crystal  system  functional  result
polar o-HfO2 with 6.25% of the cations replaced by Sc and 1.56% of the O sites left vacant as compensation  uniform switching through the tetragonal structure, (111) film, ε_biax = 0%, one quasirandom Hf30Sc2O63 cell  r²SCAN+rVV10  VTS per cation 33.07 Å3; computed energy band gap (at the transition state) 4.5 eV
layered hexagonal (held flat) AlN with Ga on 12.5% of the cation sites and Y on 12.5% of the cation sites  stress-free, one quasi-random Al36Ga6Y6N48 cell  r²SCAN+rVV10  cell volume per cation 21.51 Å3; ratio of lattice constants c/a 1.280